Compound, Symmetry, Method, Result
BaSr(SO3)2, "C2/c, #15", DFT (r2SCAN), electron effective mass 2.30 m_e
C8H24Br2N4, "P21/c, #14", r2SCAN+rVV10, distance to the next valence band 0.00 eV